Calculated properties

Gd-doped polar orthorhombic Hf0.5Zr0.5O2 (Pca2₁) with Gd on 6.25% of cation sites and charge-compensating vacancies on 1.56% of O sites, clamped to the polar phase's (111) plane at +3% biaxial strain, in its own lowest orientation, one quasi-random Hf15Zr15Gd2O63 cell by r2SCAN (remark: not checked against measurements) => shortest edge of the pseudocubic cell 5.144 Å, middle edge of the pseudocubic cell 5.151 Å, longest edge of the pseudocubic cell 5.348 Å
clean Si(100)-p(2×2) with buckled dimers, O atom (bonded to C, and to Si of the surface) of intact adsorbed HCOOH, coverage 0.85 per nm² by HSE06 ΔSCF on r2SCAN+rVV10 geometries (remark: at best metastable, as a reacted form is lower) => core-level O 1s binding energy (from the vacuum level of the adsorbate-free surface, calibrated to one measured line) 535.89 eV
amorphous InGaZnO4 (cooled at 270 K/ps), O atom (neighbours Ga at 1.88 Å (which has 5 O), In at 2.15 Å (5 O), Ga at 2.15 Å (5 O); 2.63 Å from the defect) at an O vacancy holding one H (charge +1; as H on metal; the missing O was bonded to 1 In, 1 Ga and 2 Zn; nearest metals Ga at 1.9 Å, In at 2.2 Å, Zn at 2.3 Å, Zn at 2.5 Å and Zn at 3.6 Å) by r2SCAN ΔSCF (remark: not checked against measurements; a learned potential made the glass; includes a lasting rearrangement of the glass; without the cell's charged background, about 0.2 eV higher per unit of positive charge) => core-level O 1s binding-energy shift (relative to its element's mean in the defect-free film) -0.23 eV
bare Ru(0001) surface, reaction HfI4 → HfI4* (between the inhibitors) at a full inhibitor layer of 3-hexyne (bound by hexyne → C6H9* + ½ H2; 3.2 per nm²), less one molecule per cell,, 1.57 nm² cell, gas at 10 Pa by transition-state theory on r2SCAN+rVV10 (remark: not checked against measurements; from a constrained structure, not a true saddle; the inhibitors move aside, over an unknown barrier; the top may be a constrained point on the way into the layer; with estimated vibrations) => Arrhenius activation energy of the reaction from the adsorbed state (250 °C) 0.37 eV, log10 of the prefactor of the reaction from the adsorbed state in s⁻¹ (250 °C) 13.4, log10 of the rate constant of the reaction from the adsorbed state in s⁻¹ (250 °C) 9.8, log10 of the reverse rate constant in s⁻¹ (250 °C) -16.0, log10 of the reaction probability per collision (250 °C) -3.7
a-SiO2 at a surface coverage of 4.1 OH/nm², reaction O-H* + GaMe3 → O-GaMe2* + CH4 (first ligand exchange), 1.45 nm² cell by RPBE//r2SCAN+rVV10 (remark: not checked against measurements; one patch of a glass that a learned potential made) => adsorption energy before reaction (negative if bound) 0.06 eV, reaction energy (from the separated reactants to the separated products) -1.25 eV, reaction energy (from the separated reactants to the separated products, at the best site found) -1.10 eV, reaction energy (from the separated reactants to the adsorbed products, before desorption) -1.13 eV, desorption energy of the gaseous product -0.12 eV
gaseous VBr, name: vanadium monobromide by r2SCAN-D4//ωB97X-D3(BJ) (remark: not checked against measurements; an electronic state is unsure) => adiabatic ionization energy 7.41 eV
a-HfO2 with a surface OH coverage of 6.7 per nm², reaction AsH3 → AsH2* + H*, 1.19 nm² cell by ωB97M-V//r2SCAN+rVV10 (remark: r2SCAN+rVV10 missed its lab check on barriers; one patch of a glass that a learned potential made) => activation barrier (from the adsorbed state) 2.19 eV, transition-state energy (relative to the separated reactants) 1.60 eV
near-interface oxygen vacancy in a-HfO2/a-InGa3Zn2O8, 0.7 Å into the amorphous InGa3Zn2O8 from interface 1, total charge 0, reaction: the O vacancy + H2 → 2 H on its cations by HSE06 + transition-state theory with a kT/h prefactor (remark: one path at one site in one model; an end point may not be fully relaxed; may include a change elsewhere in the stack; not checked against measurements) => log10 of the zero-point-corrected forward rate per second (at 125 °C) -4.3, log10 of the zero-point-corrected forward rate per second (at 400 °C) 3.0
one Mo atom on a perfect InSe monolayer without a substrate, at the transition state for passing through by r2SCAN+rVV10 (remark: the spin state depends on the k-mesh; the top is a crossing of two electronic states; the highest hop lies on one face, not in the crossing) => Hirshfeld moment of Mo 3.97 μB, net spin moment 6 μB
(111) superlattice composed of the perovskites SrTiO3 and SrHfO3, 1 and 1 cation planes in turn, stress-free by r2SCAN+rVV10 (remark: not checked against measurements) => energy relative to 0.5 perovskite SrTiO3 + 0.5 perovskite SrHfO3 61.8 meV per formula unit
tin substituting for selenium in a free-standing black-phosphorus-like puckered SnSe monolayer by rev-vdW-DF2 (remark: not checked against measurements) => formation energy when neutral (from α-Sn and solid Se) 2.17 eV, formation energy when neutral (Sn-rich) 1.49 eV, formation energy when neutral (Se-rich) 2.86 eV
a Ga dangling bond (backed by three N) near the interface of SiO2 on the polar faces of GaN, 0.7 Å into the GaN from interface 1, the Ga face, (0001), of GaN against SiO2, total charge 0, reaction: Ga-H + H2O → Ga-OH + H2 by HSE06 + transition-state theory with a kT/h prefactor (remark: one path at one site in one model; the molecule starts bonded to another atom; an end point may not be fully relaxed; more than one step, with one saddle converged; not checked against measurements) => log10 of the zero-point-corrected forward rate per second (at 125 °C) -20.7, log10 of the zero-point-corrected forward rate per second (at 400 °C) -6.7